clean Mo(110), acetic acid adsorbed, 1.12 nm² cell, gas at 10 Pa | transition-state theory on r²SCAN+rVV10 (remark: the adsorbed molecule has a nearly broken bond) | log10 θ_mol,eq (fractional, non-reactive) at 250 °C 0.0
bare TiN(100) surface, bis(ethylcyclopentadienyl)ruthenium adsorbed on a full inhibitor layer of 1-hexyne (bound by BuCCH → C6H9* + ½ H2; 5.6 per nm²), less one molecule per cell,, 1.78 nm² cell, gas at 10 Pa | transition-state theory on optB88-vdW//r²SCAN+rVV10 (remark: not checked against measurements; its electronic state is in doubt; with estimated vibrations) | log10 θ_mol,eq (fractional, non-reactive) at 250 °C -6.6